First-principles data

CuPd14Ge (#38); r2SCAN; palladium 4d occupation number per atom 9.3; normalized first moment of the occupied Pd 4d projected density of states about EF -2.55 eV; copper 3d occupation number per atom 9.8; normalized first moment of the occupied Cu 3d projected density of states about EF -2.10 eV; germanium 4s occupation number per atom 1.4; normalized first moment of the occupied Ge 4s projected density of states about EF -9.14 eV
MnZr3Sc3Te2 (#189); r2SCAN; tellurium 5s occupation number per atom 1.6; normalized first moment of the occupied Te 5s projected density of states about EF -13.07 eV; tellurium 5p occupation number per atom 4.3; normalized first moment of the occupied Te 5p projected density of states about EF -4.99 eV
calcium carbonate (CaCO3) (#2); r2SCAN; carbon 2p occupation number per atom 1.4; centroid of the occupied C 2p PDOS (E_VBM = 0) -5.93 eV; oxygen 2p occupation number per atom 4.9; centroid of the occupied O 2p PDOS (E_VBM = 0) -3.07 eV
NbMoSe5 (P21/m); r2SCAN+rVV10; niobium 4d occupation number per atom 4.1; molybdenum 4d occupation number per atom 5.1; normalized first moment of the occupied Mo 4d projected density of states about EF -3.17 eV; selenium 4p occupation number per atom 4.2; normalized first moment of the occupied Se 4p projected density of states about EF -3.92 eV
Al3GdEuO7 (#4); r2SCAN; gadolinium 4f occupation number per atom 7.1; centroid of the occupied Gd 4f PDOS (E_VBM = 0) -6.58 eV; aluminum 3p occupation number per atom 0.7; centroid of the occupied Al 3p PDOS (E_VBM = 0) -7.48 eV; oxygen 2p occupation number per atom 5.1; centroid of the occupied O 2p PDOS (E_VBM = 0) -6.45 eV
CdMgPbF6 (#163); r2SCAN; lead 6s occupation number per atom 1.9; centroid of the occupied Pb 6s PDOS (E_VBM = 0) -4.24 eV; lead 6p occupation number per atom 0.6; centroid of the occupied Pb 6p PDOS (E_VBM = 0) -3.25 eV; cadmium 4d occupation number per atom 9.9; centroid of the occupied Cd 4d PDOS (E_VBM = 0) -5.66 eV
Pd2TeO6 (P42/mnm); r2SCAN; palladium 4d occupation number per atom 8.1; normalized first moment of the occupied Pd 4d projected density of states about EF -4.00 eV; tellurium 5s occupation number per atom 1.0; normalized first moment of the occupied Te 5s projected density of states about EF -10.93 eV; tellurium 5p occupation number per atom 1.4; normalized first moment of the occupied Te 5p projected density of states about EF -7.24 eV
ZnAuPtNb (#99); r2SCAN; zinc 3d occupation number per atom 10; normalized first moment of the occupied Zn 3d projected density of states about EF -7.78 eV
AgPbAsTe3 (P21/m); r2SCAN+rVV10; silver 4d occupation number per atom 9.9; centroid of the occupied Ag 4d PDOS (E_VBM = 0) -4.24 eV; lead 6s occupation number per atom 1.9; centroid of the occupied Pb 6s PDOS (E_VBM = 0) -7.84 eV; lead 6p occupation number per atom 1.9; centroid of the occupied Pb 6p PDOS (E_VBM = 0) -3.38 eV
GaLaI4 (#12); r2SCAN+rVV10; iodine 5p occupation number per atom 5.2; centroid of the occupied I 5p PDOS (E_VBM = 0) -2.36 eV
Nb4C2PS (P-6m2); r2SCAN; niobium 4d occupation number per atom 4.1; normalized first moment of the occupied Nb 4d projected density of states about EF -4.03 eV; carbon 2p occupation number per atom 3.2; normalized first moment of the occupied C 2p projected density of states about EF -4.87 eV; phosphorus 3p occupation number per atom 3.6; normalized first moment of the occupied P 3p projected density of states about EF -4.19 eV
ZnCu2O4 (#227); r2SCAN; copper 3d occupation number per atom 8.9; centroid of the occupied Cu 3d PDOS (E_VBM = 0) -3.65 eV; zinc 3d occupation number per atom 9.9; centroid of the occupied Zn 3d PDOS (E_VBM = 0) -4.96 eV; oxygen 2p occupation number per atom 5.1; centroid of the occupied O 2p PDOS (E_VBM = 0) -3.36 eV
GaZn3Au7 (#12); r2SCAN; gold 5d occupation number per atom 9.8; normalized first moment of the occupied Au 5d projected density of states about EF -4.59 eV; zinc 3d occupation number per atom 10; normalized first moment of the occupied Zn 3d projected density of states about EF -7.67 eV; gallium 4s occupation number per atom 1.5; normalized first moment of the occupied Ga 4s projected density of states about EF -6.47 eV
magnesium thioaluminate (MgAl2S4) (#62); r2SCAN; aluminum 3p occupation number per atom 1.6; sulfur 3p occupation number per atom 4.9; centroid of the occupied S 3p PDOS (E_VBM = 0) -2.05 eV
C7H9LiO9S (P-1); r2SCAN+rVV10; sulfur 3p occupation number per atom 1.4; centroid of the occupied S 3p PDOS (E_VBM = 0) -7.49 eV
Y3N2S (#164); r2SCAN; yttrium 4d occupation number per atom 1.6; normalized first moment of the occupied Y 4d projected density of states about EF -3.73 eV; nitrogen 2p occupation number per atom 4.2; normalized first moment of the occupied N 2p projected density of states about EF -3.78 eV; sulfur 3p occupation number per atom 4.7; normalized first moment of the occupied S 3p projected density of states about EF -4.98 eV
CrNiCs2Se4 (#15); r2SCAN+rVV10; cesium 5p occupation number per atom 6.0; centroid of the occupied Cs 5p PDOS (E_VBM = 0) -8.53 eV; nickel 3d occupation number per atom 8.6; centroid of the occupied Ni 3d PDOS (E_VBM = 0) -2.44 eV; chromium 3d occupation number per atom 5.0; centroid of the occupied Cr 3d PDOS (E_VBM = 0) -2.45 eV
C14H28CoNa2O20 (#2); r2SCAN+U+rVV10; oxygen 2p occupation number per atom 4.9; centroid of the occupied O 2p PDOS (E_VBM = 0) -4.03 eV
Cu3BrF4 (#2); r2SCAN+U; copper 3d occupation number per atom 9.4; centroid of the occupied Cu 3d PDOS (E_VBM = 0) -3.55 eV; bromine 4p occupation number per atom 5.5; centroid of the occupied Br 4p PDOS (E_VBM = 0) -3.54 eV; fluorine 2p occupation number per atom 5.7; centroid of the occupied F 2p PDOS (E_VBM = 0) -5.23 eV
Y8C4O3 (#12); r2SCAN; yttrium 4d occupation number per atom 1.7; normalized first moment of the occupied Y 4d projected density of states about EF -2.64 eV; carbon 2p occupation number per atom 3.3; normalized first moment of the occupied C 2p projected density of states about EF -1.58 eV; oxygen 2p occupation number per atom 4.9; normalized first moment of the occupied O 2p projected density of states about EF -5.00 eV
Ni3Fe (#166); r2SCAN; iron 3d occupation number per atom 6.7; normalized first moment of the occupied Fe 3d projected density of states about EF -2.97 eV; nickel 3d occupation number per atom 8.8; normalized first moment of the occupied Ni 3d projected density of states about EF -2.33 eV
Sn2AgLa2 (#127); r2SCAN; lanthanum 5d occupation number per atom 2.2; normalized first moment of the occupied La 5d projected density of states about EF -1.77 eV; lanthanum 4f occupation number per atom 0.1; normalized first moment of the occupied La 4f projected density of states about EF -1.32 eV; silver 4d occupation number per atom 9.8; normalized first moment of the occupied Ag 4d projected density of states about EF -4.56 eV
In3Ru2NiSc3 (#189); r2SCAN; scandium 3d occupation number per atom 1.8; normalized first moment of the occupied Sc 3d projected density of states about EF -1.81 eV; nickel 3d occupation number per atom 8.9; normalized first moment of the occupied Ni 3d projected density of states about EF -1.73 eV; ruthenium 4d occupation number per atom 7.6; normalized first moment of the occupied Ru 4d projected density of states about EF -1.74 eV
TaNbRhPt (Pmmm); r2SCAN; platinum 5d occupation number per atom 8.8; normalized first moment of the occupied Pt 5d projected density of states about EF -4.25 eV
ZrPd8Bi2 (P-1); r2SCAN; zirconium 4d occupation number per atom 2.8; normalized first moment of the occupied Zr 4d projected density of states about EF -3.07 eV; palladium 4d occupation number per atom 9.3; normalized first moment of the occupied Pd 4d projected density of states about EF -2.88 eV; bismuth 6s occupation number per atom 1.7; normalized first moment of the occupied Bi 6s projected density of states about EF -11.44 eV
Ti2Ru3Ga (P4/mmm); r2SCAN; gallium 4p occupation number per atom 2.2; normalized first moment of the occupied Ga 4p projected density of states about EF -3.67 eV
Hf2SbTe2 (#11); r2SCAN+rVV10; hafnium 5d occupation number per atom 3.0; normalized first moment of the occupied Hf 5d projected density of states about EF -2.97 eV; antimony 5s occupation number per atom 1.6; normalized first moment of the occupied Sb 5s projected density of states about EF -9.78 eV; antimony 5p occupation number per atom 3.7; normalized first moment of the occupied Sb 5p projected density of states about EF -2.95 eV
C26H18Br4CuN4O2 (P-1); r2SCAN+rVV10; carbon 2p occupation number per atom 2.7; centroid of the occupied C 2p PDOS (E_VBM = 0) -5.46 eV; oxygen 2p occupation number per atom 4.1; centroid of the occupied O 2p PDOS (E_VBM = 0) -6.44 eV; bromine 4p occupation number per atom 5.3; centroid of the occupied Br 4p PDOS (E_VBM = 0) -2.34 eV
AcLa2Tl3Te6 (#12); r2SCAN+rVV10; actinium 6d occupation number per atom 1.9; actinium 5f occupation number per atom 0.4; centroid of the occupied Ac 5f PDOS (E_VBM = 0) -3.00 eV; tellurium 5s occupation number per atom 1.7; centroid of the occupied Te 5s PDOS (E_VBM = 0) -10.49 eV; tellurium 5p occupation number per atom 4.5
Pt4Fe3Nb2 (#12); r2SCAN; niobium 4d occupation number per atom 4.3; normalized first moment of the occupied Nb 4d projected density of states about EF -3.06 eV; iron 3d occupation number per atom 6.6; normalized first moment of the occupied Fe 3d projected density of states about EF -3.02 eV; platinum 5d occupation number per atom 8.9; normalized first moment of the occupied Pt 5d projected density of states about EF -4.14 eV
TaLiCl6 (#162); r2SCAN+rVV10; tantalum 5d occupation number per atom 3.3; chlorine 3p occupation number per atom 5.4; centroid of the occupied Cl 3p PDOS (E_VBM = 0) -1.71 eV
LaMgSi (C2/m); r2SCAN; lanthanum 5d occupation number per atom 2.4; normalized first moment of the occupied La 5d projected density of states about EF -1.72 eV; lanthanum 4f occupation number per atom 0.1; normalized first moment of the occupied La 4f projected density of states about EF -1.49 eV; silicon 3p occupation number per atom 3.3; normalized first moment of the occupied Si 3p projected density of states about EF -2.26 eV